At the HSE06 level, monoclinic InScGaAlO₆ (space group #8) (remark: doubtful: it includes the strain energy of another functional's geometry) shows an energy of mixing from InGa2AlO6 and InSc2AlO6 in the Cm structure of -65.64 meV/atom.